r2SCAN on r2SCAN+rVV10 geometries run on Ca on the Hf sublattice at the 180° domain boundary on (010) in polar orthorhombic Hf0.5Zr0.5O2 (Pca2_1, No. 29), wall: locally Pbca with tetragonal pattern reversed and polar layers in register, cation order: alternating planes along c, charge: -2, defect position: (0, 0, 0) in nonpolar parent cell, wall area per defect: 53 Å² (remark: not checked against measurements; uncorrected for its images' field, which can attract the wall) finished: binding energy of the defect to the domain wall, positive for attraction = 0.073 eV, absolute energy difference between the two domains = 0.000 eV
r2SCAN+rVV10 run on co-substituted Sc_Al–O_N pair at the 180° (10-10) DW in wurtzite-phase AlN, zigzag 180° wall of IDB* type, supercell charge +1, defect coordinates (0.333, 0.667, 0), (0.333, 0.667, -0.5) in the cell of the non-polar parent, A = 93 Å² per defect (remark: not checked against measurements; uncorrected for its images' field, which can attract the wall) finished: binding energy of the defect to the domain wall, positive for attraction = 0.047 eV, absolute energy difference between the two domains = 0.293 eV
PBEsol on r2SCAN+rVV10 geometries run on polar orthorhombic Pca2₁ HfO2 with Sr on an Hf site paired with a vacant O site at the 180° domain wall on (100), with the tetragonal pattern reversed and the polar layers in register, charge 0, defect at (0, 0, 0) and (0.25, -0.25, 0.25) of the non-polar parent's cell, 3-fold O site, one defect per 51 Å² of wall (remark: not checked against measurements; the wall slides freely from some places) finished: binding energy of the defect to the domain wall, positive for attraction = 1.216 eV
HSE06 on r2SCAN+rVV10 geometries run on Hf in place of Zr at the head-to-tail 90° domain wall on (011) in polar orthorhombic (Pca21) Hf0.5Zr0.5O2, a twin that exchanges b and c, by the operation (a,c,b), cations ordered in planes that alternate along a, charge 0, defect at (0.5, 0.5, 0) of the non-polar parent's cell, one defect per 75 Å² of wall (remark: not checked against measurements) finished: binding energy of the defect to the domain wall, positive for attraction = -0.004 eV, absolute energy difference between the two domains = 0.001 eV
PBEsol on r2SCAN+rVV10 geometries run on Mg in place of Al paired with Hf in place of Al at the 180° domain wall on (10-10) in wurtzite AlN, the zigzag inversion boundary IDB*, charge 0, defect at (0.333, 0.667, 0) and (-0.333, 0.333, -0.5) of the non-polar parent's cell, one defect per 93 Å² of wall (remark: not checked against measurements) finished: binding energy of the defect to the domain wall, positive for attraction = 0.053 eV, absolute energy difference between the two domains = 0.073 eV
HSE06 on r2SCAN+rVV10 geometries run on O_N at the 180° domain wall parallel to (10-10) in hexagonal wurtzite AlN, defect of charge +1 at the zigzag IDB*, one per 92 Å² of wall, crystal biaxially strained by -2% in the basal plane (remark: not checked against measurements; uncorrected for its images' field, which can attract the wall) finished: binding energy of the defect to the domain wall, positive for attraction = 0.159 eV, absolute energy difference between the two domains = 0.000 eV
LDA on r2SCAN+rVV10 geometries run on Ce on the Zr sublattice at the 180° domain boundary on (010) in polar orthorhombic ZrO2 (Pca2_1, No. 29), tetragonal motif maintained across the boundary, polar layers not offset, defect with charge 0 at (0, 0, 0) in the paraelectric parent cell, 54 Å² of boundary per defect (remark: not checked against measurements) finished: binding energy of the defect to the domain wall, positive for attraction = 0.323 eV, absolute energy difference between the two domains = 0.001 eV
r2SCAN+rVV10 run on F on the O sublattice at the 180° domain boundary on (010) in polar orthorhombic HfO2 (Pca2_1, No. 29), unflipped tetragonal distortion, zero polar-layer shift across the wall, q = +1, defect at x = 0.25, y = 0.25, z = 0.25 of the nonpolar parent cell, 4-fold O site, areal density 1/(53 Å²) on the wall (remark: not checked against measurements; uncorrected for its images' field, which can attract the wall) finished: binding energy of the defect to the domain wall, positive for attraction = 0.505 eV, absolute energy difference between the two domains = 0.001 eV
PBEsol on r2SCAN+rVV10 geometries run on Si on the Hf sublattice at the 180° domain boundary on (100) in polar orthorhombic HfO2 (Pca2_1, No. 29), tetragonal motif maintained across the boundary, polar layers not offset, defect with charge 0 at (0, 0, 0) in the paraelectric parent cell, 51 Å² of boundary per defect (remark: not checked against measurements; the fixed cell favours places midway through a step; the wall is held partway through a step, so it depends on the defects' spacing) finished: binding energy of the defect to the domain wall, positive for attraction = 0.560 eV
r2SCAN+rVV10 run on N on the O sublattice at the 180° domain boundary on (100) in polar orthorhombic HfO2 (Pca2_1, No. 29), with the tetragonal pattern reversed and the polar layers in register, charge -1, defect at (0.25, 0.25, 0.25) of the non-polar parent's cell, 4-fold O site, one defect per 51 Å² of wall (remark: not checked against measurements; uncorrected for its images' field, which can attract the wall) finished: binding energy of the defect to the domain wall, positive for attraction = -0.007 eV, absolute energy difference between the two domains = 0.001 eV
LDA on r2SCAN+rVV10 geometries run on O-site F dopant at a head-to-tail 90° domain wall on the (101) plane of tetragonal PbTiO3, one defect per 89 Å² of domain wall, in charge state +1, at reduced coordinates (0, 0.5, 0.5) of the nonpolar parent cell (remark: not checked against measurements; the periodic cell distorts the wall's potential step; uncorrected for its images' field, which can attract the wall) finished: binding energy of the defect to the domain wall, positive for attraction = 0.038 eV, absolute energy difference between the two domains = 0.058 eV
LDA on r2SCAN+rVV10 geometries run on O–H⁺ bonded proton at the (010)-plane 180° domain wall in Pca2₁ orthorhombic ZrO2, unflipped tetragonal distortion, zero polar-layer shift across the wall, q = +1, defect at x = 0.25, y = 0.75, z = 0.25 of the nonpolar parent cell, 3-fold O site, areal density 1/(54 Å²) on the wall (remark: not checked against measurements; the proton changes its anion as the wall passes; the wall slides freely from some places; a lower form on the path isn't counted; uncorrected for its images' field, which can attract the wall) finished: binding energy of the defect to the domain wall, positive for attraction = -0.009 eV
r2SCAN+rVV10 run on Nb_Ga at the 180° domain wall parallel to (21-30) in hexagonal wurtzite GaN, IDB* structure, kink-kink separation 2.5 cells, kink-mediated wall motion using the existing kinks, defect charge state q = +2, areal density 1/(87 Å²) on the wall (remark: not checked against measurements; uncorrected for its images' field, which can attract the wall) finished: binding energy of the defect to the domain wall, positive for attraction = 0.202 eV, absolute energy difference between the two domains = 0.000 eV
PBEsol on r2SCAN+rVV10 geometries run on Y in place of Zr paired with a vacancy of O at the 180° domain wall on (010) in polar orthorhombic (Pca21) ZrO2, with the tetragonal pattern reversed and the polar layers in register, which is locally Pbca, charge +1, defect at (0, 0, 0) and (-0.25, -0.25, -0.25) of the non-polar parent's cell, 3-fold O site, one defect per 54 Å² of wall (remark: not checked against measurements; uncorrected for its images' field, which can attract the wall) finished: binding energy of the defect to the domain wall, positive for attraction = -0.011 eV, absolute energy difference between the two domains = 0.617 eV
HSE06 on r2SCAN+rVV10 geometries run on proton bound to O at the 180° domain wall on (100) in tetragonal BaTiO3, epitaxially strained to SrTiO3 (a and b fixed), charge state q = +1, defect at fractional coordinates (0.5, 0, 0.5) of the non-polar parent cell, one defect per 65 Å² of wall (remark: not checked against measurements; uncorrected for its images' field, which can attract the wall) finished: binding energy of the defect to the domain wall, positive for attraction = 0.010 eV, absolute energy difference between the two domains = 0.001 eV
LDA on r2SCAN+rVV10 geometries run on Al on the Hf sublattice at the 180° domain boundary on (010) in polar orthorhombic HfO2 (Pca2_1, No. 29), with the tetragonal pattern reversed and the polar layers in register, which is locally Pbca, at -2% biaxial strain across the polar axis, charge -1, defect at (0, 0, 0) of the non-polar parent's cell, one defect per 52 Å² of wall (remark: not checked against measurements; uncorrected for its images' field, which can attract the wall) finished: binding energy of the defect to the domain wall, positive for attraction = 0.017 eV, absolute energy difference between the two domains = 0.000 eV
r2SCAN+rVV10 run on Gd on the Hf sublattice at the 180° domain boundary on (100) in polar orthorhombic Hf0.5Zr0.5O2 (Pca2_1, No. 29), wall preserving the tetragonal pattern and polar-layer registry, alternating cation layers stacked along c, defect of charge -1 at (0, 0, 0) in the nonpolar parent cell, one per 51 Å² of wall (remark: not checked against measurements; the two domains differ here, though by symmetry they shouldn't; the fixed cell favours places midway through a step; uncorrected for its images' field, which can attract the wall) finished: binding energy of the defect to the domain wall, positive for attraction = -0.017 eV
LDA on r2SCAN+rVV10 geometries run on Sc on the Hf sublattice at the 180° domain boundary on (100) in polar orthorhombic HfO2 (Pca2_1, No. 29), with the tetragonal pattern reversed and the polar layers in register, charge -1, defect at (0, 0, 0) of the non-polar parent's cell, one defect per 51 Å² of wall (remark: not checked against measurements; uncorrected for its images' field, which can attract the wall) finished: binding energy of the defect to the domain wall, positive for attraction = 0.084 eV, absolute energy difference between the two domains = 0.000 eV
r2SCAN+rVV10 run on N on the O sublattice at the 180° domain boundary on (100) in polar orthorhombic ZrO2 (Pca2_1, No. 29), with the tetragonal pattern reversed and the polar layers in register, charge -1, defect at (0.25, 0.75, 0.25) of the non-polar parent's cell, 3-fold O site, one defect per 51 Å² of wall (remark: not checked against measurements; the wall slides freely from some places; uncorrected for its images' field, which can attract the wall) finished: binding energy of the defect to the domain wall, positive for attraction = 0.042 eV
LDA on r2SCAN+rVV10 geometries run on Y in place of Hf paired with a vacancy of O at the 180° domain wall on (100) in polar orthorhombic (Pca21) Hf0.5Zr0.5O2, with the tetragonal pattern reversed and the polar layers in register, cations ordered in planes that alternate along c, charge +1, defect at (0, 0, 0) and (0.25, -0.25, -0.25) of the non-polar parent's cell, 3-fold O site, one defect per 51 Å² of wall (remark: not checked against measurements; the defect changes its form as the wall passes; a layer can be half reversed, so the wall's places are only nominal; a lower state, in which the wall leaves or distant rows reverse, isn't counted; the wall slides freely from some places; the wall is held partway through a step, so it depends on the defects' spacing; uncorrected for its images' field, which can attract the wall) finished: binding energy of the defect to the domain wall, positive for attraction = 0.858 eV
r2SCAN on r2SCAN+rVV10 geometries run on Fe in place of Ti paired with a vacancy of O at the head-to-tail 90° domain wall on (101) in tetragonal PbTiO3, charge +1, defect at (0.5, 0.5, 0.5) and (0, 0.5, 0.5) of the non-polar parent's cell, one defect per 89 Å² of wall (remark: not checked against measurements; the periodic cell distorts the wall's potential step; uncorrected for its images' field, which can attract the wall) finished: binding energy of the defect to the domain wall, positive for attraction = 0.130 eV, absolute energy difference between the two domains = 0.136 eV
r2SCAN on r2SCAN+rVV10 geometries run on polar orthorhombic Pca2₁ Hf0.5Zr0.5O2 with Si on an Hf site paired with a vacant O site at the 180° domain wall on (010), with the tetragonal pattern reversed and the polar layers in register, which is locally Pbca, cations ordered in planes that alternate along c, charge 0, defect at (0, 0, 0) and (0.25, -0.25, -0.25) of the non-polar parent's cell, 3-fold O site, one defect per 53 Å² of wall (remark: not checked against measurements; the defect partly reverses its neighbours) finished: binding energy of the defect to the domain wall, positive for attraction = -0.073 eV, absolute energy difference between the two domains = 0.064 eV
PBEsol on r2SCAN+rVV10 geometries run on H on the O sublattice at the 180° domain boundary on (010) in polar orthorhombic Hf0.5Zr0.5O2 (Pca2_1, No. 29), one defect of charge +1 per 53 Å² of wall, located at (0.25, 0.75, 0.25) of the non-polar parent cell, 3-coordinate oxygen site, cation species alternating plane by plane along c, tetragonal pattern conserved, polar layers in registry (remark: not checked against measurements; uncorrected for its images' field, which can attract the wall) finished: binding energy of the defect to the domain wall, positive for attraction = 0.051 eV, absolute energy difference between the two domains = 0.012 eV
HSE06 on r2SCAN+rVV10 geometries run on In in place of Ga at the 180° domain wall on (21-30) in wurtzite GaN, an IDB* with a kink every 2½ cells, whose step moves those kinks, charge 0, one defect per 87 Å² of wall (remark: not checked against measurements) finished: binding energy of the defect to the domain wall, positive for attraction = 0.017 eV, absolute energy difference between the two domains = 0.000 eV
r2SCAN+rVV10 run on N in place of O at the 180° domain wall on (010) in polar orthorhombic (Pca21) Hf0.5Zr0.5O2, with the tetragonal pattern reversed and the polar layers in register, which is locally Pbca, cations ordered in planes that alternate along c, at +1% biaxial strain across the polar axis, charge -1, defect at (0.25, 0.75, 0.25) of the non-polar parent's cell, 3-fold O site, one defect per 53 Å² of wall (remark: not checked against measurements; uncorrected for its images' field, which can attract the wall) finished: binding energy of the defect to the domain wall, positive for attraction = 0.057 eV, absolute energy difference between the two domains = 0.000 eV
PBEsol on r2SCAN+rVV10 geometries run on Ti on the Hf sublattice at the 180° domain boundary on (100) in polar orthorhombic Hf0.5Zr0.5O2 (Pca2_1, No. 29), with the tetragonal pattern reversed and the polar layers in register, cations ordered in planes that alternate along c, charge 0, defect at (0, 0, 0) of the non-polar parent's cell, one defect per 51 Å² of wall (remark: not checked against measurements; the wall slides freely from some places; the wall is held partway through a step, so it depends on the defects' spacing) finished: binding energy of the defect to the domain wall, positive for attraction = 0.122 eV
PBEsol on r2SCAN+rVV10 geometries run on polar orthorhombic Pca2₁ HfO2 with La on an Hf site paired with a vacant O site at the 180° domain wall on (100), DW with no tetragonal-mode reversal or polar-layer shift, charge state +1, complex at (0, 0, 0) and (0.25, -0.25, -0.25) of the nonpolar parent, 3-coordinate O site, 51 Å² of DW per complex (remark: not checked against measurements; the wall slides freely from some places; the fixed cell favours places midway through a step; the wall is held partway through a step, so it depends on the defects' spacing; uncorrected for its images' field, which can attract the wall) finished: binding energy of the defect to the domain wall, positive for attraction = 0.159 eV
r2SCAN on r2SCAN+rVV10 geometries run on a proton bound to N at the 180° domain wall on (10-10) in wurtzite GaN, the zigzag inversion boundary IDB*, charge +1, one defect per 99 Å² of wall (remark: not checked against measurements; uncorrected for its images' field, which can attract the wall) finished: binding energy of the defect to the domain wall, positive for attraction = 0.547 eV, absolute energy difference between the two domains = 0.000 eV
r2SCAN on r2SCAN+rVV10 geometries run on La in place of Hf paired with a vacancy of O at the 180° domain wall on (100) in polar orthorhombic (Pca21) Hf0.5Zr0.5O2, with the tetragonal pattern reversed and the polar layers in register, cations ordered in planes that alternate along c, charge +1, defect at (0, 0, 0) and (0.25, -0.25, 0.25) of the non-polar parent's cell, 3-fold O site, one defect per 51 Å² of wall (remark: not checked against measurements; the defect changes its form as the wall passes; a layer can be half reversed, so the wall's places are only nominal; the defect's form is only metastable; the wall slides freely from some places; uncorrected for its images' field, which can attract the wall) finished: binding energy of the defect to the domain wall, positive for attraction = 1.517 eV
LDA on r2SCAN+rVV10 geometries run on C_N at the 180° domain wall parallel to (21-30) in hexagonal wurtzite AlN, IDB* structure, kink-kink separation 2.5 cells, kink-mediated wall motion using the existing kinks, defect charge state q = -1, areal density 1/(123 Å²) on the wall (remark: not checked against measurements; uncorrected for its images' field, which can attract the wall) finished: binding energy of the defect to the domain wall, positive for attraction = 0.012 eV, absolute energy difference between the two domains = 0.000 eV
r2SCAN+rVV10 run on Be_Zn at the 180° domain wall parallel to (21-30) in hexagonal wurtzite ZnO, IDB* structure, kink-kink separation 2.5 cells, kink-mediated wall motion using the existing kinks, defect charge state q = 0, areal density 1/(89 Å²) on the wall (remark: not checked against measurements) finished: binding energy of the defect to the domain wall, positive for attraction = 0.094 eV, absolute energy difference between the two domains = 0.000 eV
r2SCAN on r2SCAN+rVV10 geometries run on Sr in place of Al at the 180° domain wall on (10-10) in wurtzite AlN, the zigzag inversion boundary IDB*, charge -1, one defect per 93 Å² of wall (remark: not checked against measurements; a deeper place may be missing; uncorrected for its images' field, which can attract the wall) finished: binding energy of the defect to the domain wall, positive for attraction = 0.096 eV